First-principles data

At the DFT-r2SCAN level, HfPt (No. 62) shows a mean Bader basin volume (Hf) of 13.2 Å³ and a mean Bader basin volume (Pt) of 24.1 Å³. At the DFT-r2SCAN level, TiRuC (No. 189) shows a mean Bader basin volume (Ti) of 8.5 Å³, a mean Bader basin volume (Ru) of 14.1 Å³ and a mean Bader basin volume (C) of 10.4 Å³. According to DFT-r2SCAN, Ce2CoSi3 (No. 191) has a mean Bader basin volume (Ce) of 20.5 Å³, a mean Bader basin volume (Co) of 17.2 Å³ and a mean Bader basin volume (Si) of 19.7 Å³. At the DFT-r2SCAN level, Pd6CuIn (P4/mmm) shows a mean Bader basin volume (Pd) of 15.8 Å³, a mean Bader basin volume (Cu) of 11.4 Å³ and a mean Bader basin volume (In) of 14.2 Å³. At the DFT-r2SCAN level, MgTi4S8 (C2/m) shows a mean Bader basin volume (Mg) of 5.7 Å³, a mean Bader basin volume (Ti) of 8.9 Å³ and a mean Bader basin volume (S) of 26.1 Å³. At the DFT-r2SCAN level, LaY2In6 (No. 191) shows a mean Bader basin volume (La) of 24.5 Å³, a mean Bader basin volume (Y) of 19.1 Å³ and a mean Bader basin volume (In) of 28.8 Å³. At the DFT-r2SCAN level, La2Y3Ir2 (No. 12) shows a mean Bader basin volume (La) of 29.8 Å³, a mean Bader basin volume (Y) of 22.4 Å³ and a mean Bader basin volume (Ir) of 36.2 Å³. At the DFT-r2SCAN level, Mg2Ag4In (No. 1) shows a mean Bader basin volume (Mg) of 7.5 Å³, a mean Bader basin volume (Ag) of 24.1 Å³ and a mean Bader basin volume (In) of 25.5 Å³. According to DFT-r2SCAN, Ni5Pt7 (P-1) has a mean Bader basin volume (Ni) of 10.2 Å³ and a mean Bader basin volume (Pt) of 16.1 Å³. According to r2SCAN+rVV10, Y2S3 (diyttrium trisulfide) (No. 167) has a mean Bader basin volume (Y) of 14.7 Å³ and a mean Bader basin volume (S) of 32.1 Å³. According to DFT-r2SCAN, Sc5Ir4Cu (No. 123) has a mean Bader basin volume (Sc) of 9.8 Å³, a mean Bader basin volume (Ir) of 24.1 Å³ and a mean Bader basin volume (Cu) of 21.0 Å³. According to DFT-r2SCAN, InRhTeO6 (No. 163) has a mean Bader basin volume (In) of 11.9 Å³, a mean Bader basin volume (Rh) of 11.7 Å³, a mean Bader basin volume (Te) of 8.6 Å³ and a mean Bader basin volume (O) of 12.2 Å³. According to DFT-r2SCAN, ScZr5 (No. 38) has a mean Bader basin volume (Sc) of 14.2 Å³ and a mean Bader basin volume (Zr) of 25.4 Å³. At the DFT-r2SCAN level, PaVSiO6 (No. 149) shows a mean Bader basin volume (Pa) of 15.7 Å³, a mean Bader basin volume (V) of 7.5 Å³, a mean Bader basin volume (Si) of 2.6 Å³ and a mean Bader basin volume (O) of 12.2 Å³. At the r2SCAN+rVV10 level, KHo2CuSe4 (No. 63) shows a mean Bader basin volume (K) of 19.8 Å³, a mean Bader basin volume (Ho) of 15.9 Å³, a mean Bader basin volume (Cu) of 14.3 Å³ and a mean Bader basin volume (Se) of 33.0 Å³. According to r2SCAN+rVV10, SrPdBi2 (No. 63) has a mean Bader basin volume (Sr) of 21.9 Å³, a mean Bader basin volume (Pd) of 24.2 Å³ and a mean Bader basin volume (Bi) of 35.4 Å³. According to r2SCAN+rVV10, La6S5 (C2/m) has a mean Bader basin volume (La) of 26.2 Å³ and a mean Bader basin volume (S) of 27.9 Å³. At the DFT-r2SCAN level, Ba2PtGa3 (Fmmm) shows a mean Bader basin volume (Ba) of 28.8 Å³, a mean Bader basin volume (Pt) of 32.1 Å³ and a mean Bader basin volume (Ga) of 25.9 Å³. According to r2SCAN+rVV10, KLiPaTe3 (Cmcm) has a mean Bader basin volume (K) of 22.8 Å³, a mean Bader basin volume (Li) of 3.8 Å³, a mean Bader basin volume (Pa) of 23.5 Å³ and a mean Bader basin volume (Te) of 49.8 Å³. According to r2SCAN+rVV10, C10H12Cl4CoN2 (No. 2) has a mean Bader basin volume (N) of 13.2 Å³, a mean Bader basin volume (H) of 5.4 Å³, a mean Bader basin volume (Co) of 12.7 Å³, a mean Bader basin volume (C) of 10.9 Å³ and a mean Bader basin volume (Cl) of 33.3 Å³. At the r2SCAN+rVV10 level, TlInSnBr4 (No. 63) shows a mean Bader basin volume (Tl) of 36.1 Å³, a mean Bader basin volume (In) of 36.1 Å³, a mean Bader basin volume (Sn) of 21.4 Å³ and a mean Bader basin volume (Br) of 40.4 Å³. At the r2SCAN+rVV10 level, C12H8INO2 (No. 43) shows a mean Bader basin volume (C) of 10.7 Å³, a mean Bader basin volume (H) of 5.9 Å³, a mean Bader basin volume (O) of 16.0 Å³, a mean Bader basin volume (N) of 7.1 Å³ and a mean Bader basin volume (I) of 43.9 Å³. At the DFT-r2SCAN level, Pd3Zn (No. 221) shows a mean Bader basin volume (Pd) of 15.6 Å³ and a mean Bader basin volume (Zn) of 11.2 Å³. According to DFT-r2SCAN, La3Ir2PdSn3 (No. 189) has a mean Bader basin volume (La) of 21.1 Å³, a mean Bader basin volume (Ir) of 27.0 Å³, a mean Bader basin volume (Pd) of 21.6 Å³ and a mean Bader basin volume (Sn) of 23.6 Å³. At the r2SCAN+rVV10 level, AgPSe4 (No. 2) shows a mean Bader basin volume (Ag) of 22.3 Å³, a mean Bader basin volume (P) of 14.9 Å³ and a mean Bader basin volume (Se) of 32.5 Å³. At the DFT-r2SCAN level, MgAu3Sn (Pmmn) shows a mean Bader basin volume (Mg) of 5.9 Å³, a mean Bader basin volume (Au) of 23.9 Å³ and a mean Bader basin volume (Sn) of 22.4 Å³. At the DFT-r2SCAN level, LaCuGe (No. 109) shows a mean Bader basin volume (La) of 22.9 Å³, a mean Bader basin volume (Cu) of 18.3 Å³ and a mean Bader basin volume (Ge) of 24.9 Å³. At the DFT-r2SCAN level, Hf4AgIn5 (No. 123) shows a mean Bader basin volume (Hf) of 18.6 Å³, a mean Bader basin volume (Ag) of 19.6 Å³ and a mean Bader basin volume (In) of 23.3 Å³. According to DFT-r2SCAN, NaSr2IO6 (P21/c) has a mean Bader basin volume (Na) of 7.3 Å³, a mean Bader basin volume (Sr) of 16.8 Å³, a mean Bader basin volume (I) of 8.2 Å³ and a mean Bader basin volume (O) of 14.5 Å³. According to DFT-r2SCAN, Zr6CoCu (I4/mmm) has a mean Bader basin volume (Zr) of 20.1 Å³, a mean Bader basin volume (Co) of 20.1 Å³ and a mean Bader basin volume (Cu) of 19.1 Å³. At the DFT-r2SCAN level, La4Mg3In (No. 166) shows a mean Bader basin volume (La) of 30.8 Å³, a mean Bader basin volume (Mg) of 28.4 Å³ and a mean Bader basin volume (In) of 41.5 Å³. According to DFT-r2SCAN, Sc2RuPt (P4/mmm) has a mean Bader basin volume (Sc) of 9.9 Å³, a mean Bader basin volume (Ru) of 22.6 Å³ and a mean Bader basin volume (Pt) of 24.9 Å³.